Computed values

Formula	Space group	Theory	Remark	Result
Li3Tb2TmSe6	C2/m	hybrid DFT (HSE06)	4f levels left out	calculated electronic band gap 2.36 eV
Ba2CoTeO6	C2/m	r²SCAN+U	-	energy separation to the next valence band of the same spin 0.00 eV
C16H16N4O	P-1	r²SCAN+rVV10	-	energy above the convex hull 218 meV atom⁻¹; E_coh 4.98 eV per atom; ρ_calc 1.37 g cm⁻³
TiNb2B6	P6/mmm	DFT (r2SCAN)	-	plasma frequency ωp 6.84 eV; rms Fermi velocity ⟨v_F²⟩^(1/2) 8.10 ×10⁵ m/s; bulk resistivity × electron mean free path 8.82 ×10⁻¹⁶ Ω m²; ħω_p,min 6.71 eV; largest principal plasma frequency 6.90 eV; ρλ product along the best axis 8.68 ×10⁻¹⁶ Ω m²
La3Y13O24	P1	DFT (r2SCAN)	-	occupation n_5d per La atom 1.2; lanthanum 5d band centre (filled states only, valence band top at zero) -1.86 eV; occupation n_4f per La atom 0.2; lanthanum 4f band centre (filled states only, valence band top at zero) -0.94 eV; occupation n_4d per Y atom 1.2; yttrium 4d band centre (filled states only, valence band top at zero) -1.85 eV
La12Co6Pt	Im-3	DFT (r2SCAN)	-	average volume per atom 26.6 Å^3/atom
Hf3PtAu2Zn3	P-62m	DFT (r2SCAN)	-	DOS at the Fermi level (SOC included) 0.58 per eV per atom
Sr2PdCu3Sn4	P-4m2	DFT (r2SCAN)	-	plasma frequency ωp 5.12 eV; rms Fermi velocity ⟨v_F²⟩^(1/2) 7.38 ×10⁵ m/s; bulk resistivity × electron mean free path 14.4 ×10⁻¹⁶ Ω m²; ħω_p,min 3.19 eV; largest principal plasma frequency 5.85 eV; ρλ product along the best axis 11.2 ×10⁻¹⁶ Ω m²